{"formula": "clean tungsten (110) surface", "case": "reaction [C4H9S]* + Hf(NMe2)4 → NMe2* + [C4H9S]Hf(NMe2)3 (Hf(NMe2)4 = tetrakis(dimethylamido)hafnium) at a full inhibitor layer of butanethiol (bound by BuSH → C4H9S* + ½ H2; 6.1 per nm²), less one molecule per cell,, at a gas pressure of 10 Pa, in a 1.48 nm² simulation cell", "xc": "transition-state theory on optB88-vdW//r²SCAN+rVV10", "remark": "not checked against measurements; from a constrained structure, not a true saddle; the reference layer relaxed to a lower form; with estimated vibrations", "common logarithm of the forward reaction rate coefficient (per second, from the adsorbed state) at 250 °C": -46.4}
{"formula": "hydroxylated ZrO₂(1̄11) in the monoclinic phase, with 4.5 bridging OH/nm²", "case": "reaction Zr(NMe2)4 → Zr(NMe2)3* + NMe2* (Zr(NMe2)4 = tetrakis(dimethylamido)zirconium) at a full inhibitor layer of butanethiol (bound by BuSH + OH* → C4H9S* + H2O; 3.0 per nm²), less one molecule per cell,, at a gas pressure of 10 Pa, in a 1.33 nm² simulation cell", "xc": "transition-state theory on rev-vdW-DF2//r²SCAN+rVV10", "remark": "not checked against measurements; a lower path may exist; from a constrained structure, not a true saddle; the rate leaves out the wait in a deeper state, so may be far too fast; the top may be a constrained point on the way into the layer; the top of the way in, as none of the reaction's own was located; with estimated vibrations", "common logarithm of the forward reaction rate coefficient (per second, from the adsorbed state) at 250 °C": 7.2}
{"formula": "bare Ru(0001)", "case": "reaction Hf(NEtMe)4 → Hf(NEtMe)3* + NEtMe* (Hf(NEtMe)4 = tetrakis(ethylmethylamido)hafnium) at a full inhibitor layer of pyridine (bound by pyridine → pyridine*; 2.5 per nm²), 1.57 nm² cell, gas at 10 Pa", "xc": "transition-state theory on rev-vdW-DF2//r²SCAN+rVV10", "remark": "not checked against measurements; an unconfirmed saddle; the inhibitors move aside, over an unknown barrier; with estimated vibrations", "common logarithm of the forward reaction rate coefficient (per second, from the adsorbed state) at 250 °C": -2.3}
{"formula": "aminated monoclinic HfO₂(001) with 3.8 × 10¹⁴ cm⁻² bridging NH₂ and 3.8 × 10¹⁴ cm⁻² bridging OH", "case": "reaction MoOCl4 → MoOCl3* + Cl*, at a gas pressure of 10 Pa, in a 1.06 nm² simulation cell", "xc": "transition-state theory on rev-vdW-DF2//r²SCAN+rVV10", "remark": "this method missed its lab check on sticking probabilities; the saddle may be that of another motion; the slab has a lower form", "common logarithm of the forward reaction rate coefficient (per second, from the adsorbed state) at 250 °C": 11.6}
{"formula": "amorphous SiO2 with 4.1 OH per nm²", "case": "reaction O-H* + Mo(MeCp)(CO)2(NO) → O-Mo(CO)2(NO)* + MeCpH (Mo(MeCp)(CO)2(NO) = dicarbonyl(methylcyclopentadienyl)(nitrosyl)molybdenum) at a full inhibitor layer of acetic acid (bound by AcOH + OH* → C2H3O2* + H2O; 3.4 per nm²), less one molecule per cell,, 1.45 nm² cell, gas at 10 Pa", "xc": "transition-state theory on HSE06-D3(BJ)//r²SCAN+rVV10", "remark": "not checked against measurements; a higher saddle may lie on the way; an unconfirmed saddle; one patch of a glass that a learned potential made; the slab has a lower form; with estimated vibrations", "common logarithm of the forward reaction rate coefficient (per second, from the adsorbed state) at 250 °C": -3.0}
{"formula": "bare Cu(100)", "case": "reaction Hf(NMe2)4 → Hf(NMe2)3* + NMe2* (Hf(NMe2)4 = tetrakis(dimethylamido)hafnium) at a full inhibitor layer of butanethiol (bound by BuSH → C4H9S* + ½ H2; 5.9 per nm²), 1.01 nm² cell, gas at 10 Pa", "xc": "transition-state theory on optB88-vdW//r²SCAN+rVV10", "remark": "not checked against measurements; a surface atom is drawn up, over an unknown barrier; from a constrained structure, not a true saddle; its electronic state is in doubt; with estimated vibrations", "common logarithm of the forward reaction rate coefficient (per second, from the adsorbed state) at 250 °C": -25.3}
{"formula": "amorphous MoO₃ with 4.1 OH/nm² (model of the native oxide on Mo)", "case": "reaction [C6H6N]* + Ru(tmm)(CO)3 → [C6H6N]Ru(tmm)(CO)2* + CO (Ru(tmm)(CO)3 = tricarbonyl(trimethylenemethane)ruthenium) at a full inhibitor layer of aniline (bound by aniline + OH* → C6H6N* + H2O; 2.7 per nm²), less one molecule per cell,, at a gas pressure of 10 Pa, in a 1.46 nm² simulation cell", "xc": "transition-state theory on HSE06-D3(BJ)//r²SCAN+rVV10", "remark": "not checked against measurements; a structure isn't fully relaxed; from a constrained structure, not a true saddle; one patch of a glass that a learned potential made; with estimated vibrations", "common logarithm of the forward reaction rate coefficient (per second, from the adsorbed state) at 250 °C": -8.3}
{"formula": "amorphous Si3N4 with 4.3 NH2 and 4.3 NH per nm², carrying the product of CoCp(CO)2 → Co(C5H5)(CO)* + CO", "case": "reaction Co(C5H5)(CO)* + H2 → CoH(C5H5)(CO)* + H* (with that H on an atom that held the fragment), at a gas pressure of 10 Pa, in a 1.16 nm² simulation cell", "xc": "transition-state theory on rev-vdW-DF2//r²SCAN+rVV10", "remark": "not checked against measurements; a spin crossing wasn't calculated; from a constrained structure, not a true saddle; its edge-sharing tetrahedra may be unusually reactive; its electronic state is in doubt; one patch of a glass that a learned potential made; the precursor's own reaction is doubtful; the slab has a lower form; with estimated vibrations", "common logarithm of the forward reaction rate coefficient (per second, from the adsorbed state) at 250 °C": 3.5}
{"formula": "TiN(111) terminated by a full O overlayer where the next N plane would sit, with one H per three O", "case": "reaction Ru(PhEt)(Et-chd) → C16H21Ru* + H* (by C-H scission; Ru(PhEt)(Et-chd) = (1-ethyl-1,4-cyclohexadiene)(ethylbenzene)ruthenium), at a gas pressure of 10 Pa, in a 0.93 nm² simulation cell", "xc": "transition-state theory on rev-vdW-DF2//r²SCAN+rVV10", "remark": "this method missed its lab check on sticking probabilities; crowded by its periodic images; with estimated vibrations", "common logarithm of the forward reaction rate coefficient (per second, from the adsorbed state) at 250 °C": -18.8}
{"formula": "a-Ta₂O₅ with an OH site density of 4.7 sites/nm²", "case": "reaction O-H* + Ru(cymene)(chd) → O-Ru(chd)(cymene·H)* (Ru(cymene)(chd) = (1,3-cyclohexadiene)(p-cymene)ruthenium), at a gas pressure of 10 Pa, in a 1.27 nm² simulation cell", "xc": "transition-state theory on ωB97M-V//r²SCAN+rVV10", "remark": "r2SCAN+rVV10 missed its lab check on sticking probabilities; a lower path may exist; one patch of a glass that a learned potential made; the slab has a lower form; with estimated vibrations", "common logarithm of the forward reaction rate coefficient (per second, from the adsorbed state) at 250 °C": -4.7}
{"formula": "bare Mo(110)", "case": "reaction MoO2Cl2 → MoO2Cl* + Cl* at a full inhibitor layer of octylphosphonic acid (bound by OctPO3H2 → PC8H18O3* + ½ H2; 5.9 per nm²), 1.54 nm² cell, gas at 10 Pa", "xc": "transition-state theory on optB88-vdW//r²SCAN+rVV10", "remark": "not checked against measurements; from a constrained structure, not a true saddle; its electronic state is in doubt; the inhibitors move aside, over an unknown barrier; the top may be a constrained point on the way into the layer; with estimated vibrations", "common logarithm of the forward reaction rate coefficient (per second, from the adsorbed state) at 400 °C": -40.4}
{"formula": "wurtzite CoO(0001) with 5.7 bridging OH per nm² (a model of native cobalt oxide)", "case": "reaction MoO2Cl2 → MoO2Cl2* (between the inhibitors) at a full inhibitor layer of 3-hexyne (bound by hexyne + H* → C6H11*; 2.8 per nm²), less one molecule per cell,, at a gas pressure of 10 Pa, in a 1.40 nm² simulation cell", "xc": "transition-state theory on HSE06-D3(BJ)//r²SCAN+rVV10", "remark": "not checked against measurements; a lower path may exist; a surface atom is drawn up, over an unknown barrier; from a constrained structure, not a true saddle; the reference layer relaxed to a lower form; the top may be a constrained point on the way into the layer; with estimated vibrations", "common logarithm of the forward reaction rate coefficient (per second, from the adsorbed state) at 400 °C": 0.2}